Simulation summary

Compound & Space group & System & Method & Remark & Result \\
\hline
V2AlC & P63/mmc & Ti migration by the vacancy mechanism, on Al's site, paired with a vacancy of Al & optB86b-vdW on r²SCAN geometries & the same calculation in r2SCAN missed its lab check; diffusion in real samples may be far faster & equilibrium-vacancy diffusion activation energy with μ_Al set to bulk Al 3.89 eV \\
Mo replacing Si at the Si-terminated 3C-SiC(111)/C54 TiSi₂(001) coincidence interface & - & area per solute 0.59 nm², commensurate at 3:7 surface cells, twist angle of 10.7°, in-plane strains of 1.6% and 1% in SiC, lattice axes labelled a < b < c & RPBE & the same calculation in r2SCAN missed its lab check; an idealized interface, with no sites tried inside the SiC & Rice-Wang embrittlement energy per solute atom, signed negative for embrittlers and positive for cohesion enhancers, solute ending up on the TiSi₂ fracture surface 0.68 eV \\
single Nb dopant replacing a host atom 4.4 Å under the Ru(101̄1) surface & - & - & rev-vdW-DF2 & - & Nb height above the topmost atoms of the clean surface -4.35 Å; distance of Nb from the ideal lattice position 0.03 Å; closest niobium–ruthenium contact distance 2.67 Å; atoms-in-molecules (AIM) charge of niobium 1.19 e; maximum atomic displacement d_max in the host 0.06 Å \\
amorphous Al2O3 between W(110) electrodes & - & model's only W atom bonded to ten W, one Al and one O in the electrode in a stack & PBEsol on r²SCAN geometries & atoms' shifts narrowly missed their lab check; one small model of the interface; the stack has a lower, rebuilt form & W 4f initial-state BE shift from the mean line within the electrode 0.20 eV \\
an O vacancy with added H near the interface of amorphous La2O3 on amorphous SiO2 & - & 6.0 Å into the amorphous SiO2 from interface 1 & DFT-r2SCAN & one site in one model; not checked against measurements & reaction energy of passivation with H₂ as the atomic reservoir, EF at midgap of amorphous La₂O₃ (negative if exothermic) 0.59 eV \\
(010) β-Ga₂O₃ hydroxylated to 5.8 bridging and 5.8 terminal OH/nm² & - & C atom (in C5H7O2; bonded to 3 H and C; 2.8 Å above the adsorbate-free surface's top heavy atom) of reacted acetylacetone (enol) (split into C5H7O2 (on Ga) and H (on O)), coverage = 0.73/nm2 & HSE06 ΔSCF on r²SCAN+rVV10 geometries & its lab check passed, but had no case like this; other products may be lower & C 1s BE (vs. E_vac of the adsorbate-free surface, one-point calibration to experiment) 290.72 eV \\
first transition state in the aqueous cleavage of the Si-C bond of Si(OH)F2-CH2SiH3 (a cluster model of SiC or SiCO) by water (helped by NH3) & - & 3 further explicit waters, etchant at 1 mol/L, associative path; at this point: Si-O forms and H transfer & B3LYP-D4/C-PCM & - & interatomic distance r(Si-C) for the bond to the departing group 1.850 Å; magnitude of the unstable-mode frequency 103 cm-1; silicon–oxygen separation along the forming bond 2.190 Å; angle between the incoming and leaving groups at the reaction center 86 degrees \\
Si–N bond cleavage by aqueous H₂F₃⁻ in the silicon nitride cluster model Si(NHSiH₃)(OH)₂-NHSiH₃ & - & plus 3 explicit H2O, etchant conc. 1 M, proceeding associatively & ωB97M-V/C-PCM//B3LYP-D4 & this method missed its lab check; the change with temperature is unreliable; ωB97M-V's Si-N barriers are far below those from measured etch rates & log10 k (Eyring, per bond, k in s⁻¹, 80 °C, 1 M etchant) 2.4 \\